DFT results

HSE06 ΔSCF on r2SCAN+rVV10 geometries predicts that an O atom (bonded to C and Si, and to Ga of the surface) of intact adsorbed Si(OEt)4 on amorphous InGaZnO4 with 6.9 OH per nm² (coverage 0.86 per nm²) (remark: not checked against measurements; one small patch, and a learned potential made the glass; the surface is metastable, as it has a lower form; partly dissociated, with a bond stretched by over 18%; a bond of the surface opens) has a binding-energy shift ΔEb of the O 1s photoelectron line from that of O bound to C and Si in gaseous tetraethyl orthosilicate (TEOS) of -1.00 eV.
HSE06 ΔSCF on r2SCAN geometries predicts that a pair made of substitutional tin on the silicon site and the lithium interstitial in α-quartz O₂Si (charge +1, atom: O with 1 Si at 1.63 Å, 1 Li at 1.96 Å and 1 Sn at 1.96 Å, 2.0 Å from the defect) (remark: such values missed their lab check) has an O 1s binding energy shift with respect to the pristine bulk of 0.79 eV.